interstitial Cl in amorphous InGaZnO4 of low density (5.53 g/cm³), charge -1, as a chloride ion, with Cl bonded to Zn at 2.32 Å by r²SCAN (remark: a learned potential made the glass) => largest harmonic vibrational wavenumber with only the defect atoms free to move 223 1/cm, net Bader charge of that chlorine atom -0.70 e